Simulation summary

We ran GGA-PBE on WMo2 (P-3m1) (+3% uniaxial strain along [0001], other dimensions held) and found that its near-Fermi-level density of states (DOS, window half-width ≈ 0.2 eV) is 0.583 states/eV per atom, its average Fermi velocity is 7.111 10⁵ m/s, its E_strained − E_unstrained is 17.22 meV atom⁻¹ and its uniaxial normal stress (compression negative) is 11.23 GPa. When Sn₂PbSi (Pmm2) is calculated with GGA-PBE, the average volume per atom is 34.0 Å^3/atom.